First-principles data

compound & symmetry & case & method & remark & result \\
\hline
GaB2NSb2 & P3m1 & - & DFT (PBEsol) & - & volume 16.1 Å3/atom \\
I$_{2}$Se$_{2}$Zr & C2/m & +2% (001) biaxial strain & GW (G0W0 from r2SCAN) & - & calculated band-gap energy 2.33 eV \\
Au6BSn2 & Fm-3m & - & HSE12 & - & electronic DOS in a window of about ±0.2 eV centered on the Fermi energy 0.262 states/eV per atom \\
GeSiW & C2/m & - & hybrid DFT (HSE06) & - & calculated band-gap energy 0.00 eV \\
ordered HgSn$_{0.5}$Si$_{0.5}$As$_{2}$ & I-4 & +1% (001) biaxial strain & PET-MAD-S 1.6 (machine-learned potential) & - & strain energy per atom 1.323 meV per atom; mean in-plane normal stress in the tension-positive convention 0.776 GPa \\
O$_{3}$PdTe & P2$_{1}$/m & +1% (001) biaxial strain & r2SCAN+rVV10 & - & volume 15.3 Å3/atom \\
Ag$_{3}$F$_{7}$Sn & Cm & under 8 GPa & OFR2 & - & calculated lowest direct band-gap energy E$_{dir}$ 0.633 eV \\
Al$_{2}$As$_{3}$Ga & Pmn2$_{1}$ & - & hybrid DFT (HSE06) & - & calculated band-gap energy 2.04 eV \\
Cd4SSeTe2 & R3m & +0.5% biaxial strain in the (0001) plane & DFT (r2SCAN) & - & softest optical mode frequency at q = 0 (negative if unstable) 24.16 cm-1 \\
LaMo$_{2}$N$_{6}$Y & Pm & ε_[001] = +1.2%, uniaxial & DFT (PBEsol) & doubtful & direction-averaged optical dielectric constant 8.138; orientationally averaged refractive index in the long-wavelength limit 2.853 \\
SrMoF6 & R-3 & - & hybrid DFT (HSE06) & - & E$_{form}$ -3.21 eV atom⁻¹ \\
Y4O & Pm-3m & - & hybrid DFT (HSE06) & - & calculated band-gap energy 0.00 eV \\